First-principles data

[rMS-RPBEl] TaRu6Ga5 in Cmmm, (010)-oriented surface, 6.4 Å film: work function φ = 4.44 eV
[r2SCAN+rVV10] AgCu5Zn4 in P4/mmm, (110) surface, 8.3 Å film (remark: doubtful: the cells may differ in a second way, such as a distortion that only some of them made, so their differences needn't come from the stated change): work function φ = 4.60 eV
[PBEsol] CaAgGe2 in P2_1/m, (010)-oriented surface, 4.2 Å film: work function φ = 4.16 eV
[HSEsol] TiRuAgAl in I-4m2, (100)-oriented surface, 5.6 Å film: work function φ = 4.47 eV
[LDA] TiWO3 in C2/m, (100) surface, 10.4 Å film: work function φ = 4.29 eV
[LDA] U2Co2Al in P4/mbm, (100)-oriented surface, 7.0 Å film: work function φ = 3.33 eV
[PBEsol] Y2Pt2Bi in P4/mbm, (100)-oriented surface, 11.8 Å film: work function φ = 3.45 eV
[HSE06] SrIrIn2, (001) surface slab, about 8 Å thick (remark: doubtful: this k-mesh is coarse for a metal): work function φ = 3.50 eV
[r2SCAN] MoAl in Fd-3m, (110)-oriented surface, 8.7 Å film: work function φ = 4.64 eV
[r2SCAN] TiZn3, (0001) surface slab, about 8 Å thick, with Pt for the outermost Zn: work function φ = 4.75 eV
[PBEsol] IrCo4Ag3 in P3m1, (11-20)-oriented surface, 6.7 Å film: work function φ = 4.48 eV
[HSEsol] Ti4IrAu in P4/mmm, (110)-oriented surface, 4.3 Å film: work function φ = 4.31 eV
[MS2] Hf2Ni in I4/mcm, (101) surface, 10.0 Å film: work function φ = 3.73 eV
[r2SCAN+SOC] tungsten diboride in R-3m, (11-20)-oriented surface, 7.5 Å film: work function φ = 4.93 eV
[optPBE-vdW] Ta4WMo5 in P4/mmm, (110)-oriented surface, 9.0 Å film: work function φ = 4.71 eV
[PBEsol] SrIrZnSn in R3m, (11-20) surface, 6.6 Å film: work function φ = 3.29 eV
[r2SCAN] NbRhAu in I4mm, (110)-oriented surface, 11.9 Å film: work function φ = 4.86 eV
[HSE06] La2In in Pnma, (001) surface, 14.6 Å film: work function φ = 3.23 eV
[r2SCAN+rVV10] V3Ru4Ni in I4/mmm, (100)-oriented surface, 4.2 Å film: work function φ = 4.87 eV
[r2SCAN] SrCo2Ga2, (100) surface slab, about 10 Å thick, with Cd for the outermost Ga (remark: doubtful): work function φ = 3.80 eV
[HISS] FeCoSi in Pnma, (010)-oriented surface, 7.4 Å film (remark: doubtful): work function φ = 4.51 eV
[PBEsol] Pd8Cu in I4/mmm, (110) surface, 17.3 Å film: work function φ = 5.23 eV
[LDA] Ag7Cu in Cmmm, (100)-oriented surface, 19.4 Å film: work function φ = 4.73 eV
[PBEsol] chromium diphosphide in C2/m, (100)-oriented surface, 7.1 Å film: work function φ = 4.70 eV
[HSE06] TiPd in P2_1/m, (010)-oriented surface, 11.3 Å film: work function φ = 4.01 eV
[r2SCAN] PtPdSi2 in P2_1/m, (010)-oriented surface, 5.3 Å film: work function φ = 4.77 eV
[PBEsol] MnFeAl in P4/nmm, (101)-oriented surface, 10.7 Å film: work function φ = 4.31 eV
[r2SCAN] CaMgIn in P4/nmm, (100)-oriented surface, 8.9 Å film: work function φ = 3.24 eV
[LDA] MgZrNi2, (010) surface slab, about 10 Å thick (on the ordered crystal's own axes), with In for the outermost Mg: work function φ = 4.31 eV
[GAM] LaCoIrGe2 in I-4m2, (100) surface, 4.1 Å film: work function φ = 3.76 eV
[r2SCAN] Sc3SiN, (100) surface slab, about 9 Å thick (on the ordered crystal's own axes): work function φ = 2.58 eV
[PBEsol] Cs2BiF6 in Fm-3m, (111)-oriented surface, 10.7 Å film: work function φ = 5.61 eV